Calculated properties

Cu$_2$ZnSnS$_3$Se in #9, +2% biaxial strain in the (001) plane by r²SCAN => volume 21.2 Å³/atom
CdGa$_2$SiAs$_4$ in #121 by PET-OMat-S+D3(BJ) (machine-learned potential) => volume 23.4 Å³/atom
Mg2CdSnO4 in Imm2 by SevenNet-0 (machine-learned potential) => volume 16.8 Å³/atom
GeSnSTe in R3m by HSE06 => calculated band gap 0.72 eV
C$_6$H$_9$N$_3$S$_2$ in #4, +3% biaxial strain in the (001) plane by DD-r2SCANH => calculated band gap 4.36 eV
ZrS3 in Cmcm, +1.5% uniaxial strain along [001], other dimensions held by rev-vdW-DF2 => mean electron effective mass 0.80 m_e
CrRuGa in #156 by MACE-MPA-0 (machine-learned potential) => shear modulus (Hill average) 80.80 GPa, Young's modulus (Hill average) 209.0 GPa, elastic constant C11 280.9 GPa, elastic constant C12 105.7 GPa, elastic constant C13 110.4 GPa, elastic constant C33 304.9 GPa
Zr$_4$Ir$_2$Co in #166 by TM => net magnetic moment 0.17 μB/atom
VAlF5 in Immm by r²SCAN => largest spin moment on one atom 2.717 μB
Li$_2$CdPbO$_4$ in #65 by SevenNet-l3i5 (machine-learned potential) => volume 11.9 Å³/atom
MoNi$_4$ in #87, -1% biaxial strain in the (110) plane by r²SCAN => lattice constant c 3.487 Å, density 9.773 g/cm³, mean distance to the nearest neighbour 2.482 Å, shortest distance from Mo to its first shell of neighbours 2.496 Å, longest distance from Mo to its first shell of neighbours 2.554 Å, strain normal to the (110) plane 1.074 %; vs measured: unstrained MoNi4 (β, tetragonal, I4/m): a = 5.683, c = 3.592 Å
Ba$_3$Al$_2$Ge$_2$ in #71 by PBEsol (remark: without LO-TO splitting) => highest zone-center phonon frequency 355 cm-1